First-principles data

1. gaseous SiOCl⁺, singlet, cation of: chlorooxosilicon: ωB97X-D3(BJ) Hirshfeld atomic charge of Si 0.99 e, Hirshfeld atomic charge of O -0.25 e, Hirshfeld atomic charge of Cl 0.26 e
2. gaseous SiMe3(dmae), name: (2-dimethylaminoethoxy)trimethylsilane: ωB97X-D3(BJ) Hirshfeld atomic charge of Si 0.43 e, Hirshfeld charge on each CH3 ligand -0.10 e, Hirshfeld charge on the 2-dimethylaminoethoxo ligand -0.13 e
3. gaseous SiI3⁺, singlet, cation of: triiodosilyl radical: ωB97X-D3(BJ) Hirshfeld atomic charge of Si 0.33 e, Hirshfeld charge q(I) per atom 0.22 e
4. gaseous SiF3(NCO)⁻, doublet, anion of: trifluoro(isocyanato)silane: ωB97X-D3(BJ) Hirshfeld atomic charge of Si 0.52 e, Hirshfeld charge q(F) per atom -0.23 e, Hirshfeld charge on the isocyanato ligand -0.82 e, Hirshfeld spin population ρ$_{spin}$(Si) 0.05, integrated spin density on each F atom (Hirshfeld partitioning) 0.00, Hirshfeld spin population on the isocyanato ligand 0.95
5. gaseous Si(iPr)4⁺, doublet, cation of: tetraisopropylsilane: ωB97X-D3(BJ) Hirshfeld atomic charge of Si 0.45 e, least positive Hirshfeld charge on one isopropyl ligand 0.06 e, most positive Hirshfeld charge on one isopropyl ligand 0.38 e, Hirshfeld spin population ρ$_{spin}$(Si) 0.17, lowest Hirshfeld spin population on one isopropyl ligand 0.06, highest Hirshfeld spin population on one isopropyl ligand 0.70
6. gaseous SiF(NHMe), name: fluoro(methylamido)silicon: ωB97X-D3(BJ) Hirshfeld atomic charge of Si 0.27 e, Hirshfeld atomic charge of F -0.22 e, Hirshfeld charge on the methylamido ligand -0.05 e
7. gaseous SiH(NiPr2)⁻, doublet, anion of: (diisopropylamido)hydridosilicon: ωB97X-D3(BJ) (remark: more diffuse functions might bind the anion more) Hirshfeld atomic charge of Si -0.42 e, q$_{Hirshfeld}$(terminal H on central Si) -0.15 e, Hirshfeld charge on the diisopropylamido ligand -0.43 e, Hirshfeld spin population ρ$_{spin}$(Si) 0.78, unpaired spin population on the terminal H of the central Si from Hirshfeld analysis 0.04, Hirshfeld spin population on the diisopropylamido ligand 0.19
8. gaseous SiCl3(SH), name: trichloro(sulfanyl)silane: ωB97X-D3(BJ) Hirshfeld atomic charge of Si 0.31 e, Hirshfeld charge q(Cl) per atom -0.09 e, SH group Hirshfeld charge -0.03 e
9. gaseous SiH2(NiPr2)⁻, singlet, anion of: (diisopropylamido)dihydridosilicon: ωB97X-D3(BJ) Hirshfeld atomic charge of Si -0.22 e, lowest partial atomic charge (Hirshfeld) on a lone hydrogen attached to the central silicon -0.17 e, most positive Hirshfeld partial charge on a single terminal H at the Si centre -0.16 e, Hirshfeld charge on the diisopropylamido ligand -0.45 e
10. gaseous SiO(OH)2⁺, doublet, cation of: dihydroxooxosilicon: ωB97X-D3(BJ) Hirshfeld atomic charge of Si 0.94 e, q$_{Hirshfeld}$(terminal O on central Si) -0.04 e, Hirshfeld charge per hydroxo ligand 0.05 e, Hirshfeld spin population ρ$_{spin}$(Si) 0.06, unpaired spin population on the terminal O of the central Si from Hirshfeld analysis 0.91, Hirshfeld spin population on each OH ligand 0.02
11. gaseous SiFI⁻, doublet, anion of: fluoroiodosilylene: ωB97X-D3(BJ) Hirshfeld atomic charge of Si -0.27 e, Hirshfeld atomic charge of F -0.29 e, Hirshfeld atomic charge of I -0.44 e, Hirshfeld spin population ρ$_{spin}$(Si) 0.85, Hirshfeld spin population ρ$_{spin}$(F) 0.06, Hirshfeld spin population ρ$_{spin}$(I) 0.09
12. gaseous SiH4⁺, doublet, rearranged, cation of: silane: ωB97X-D3(BJ) Hirshfeld atomic charge of Si 0.67 e, min. signed Hirshfeld charge on one H atom 0.03 e, Hirshfeld charge of the most positive hydrogen atom 0.14 e, Hirshfeld spin population ρ$_{spin}$(Si) 0.80, lowest Hirshfeld atomic spin density among the H atoms 0.03, highest H Hirshfeld spin population 0.06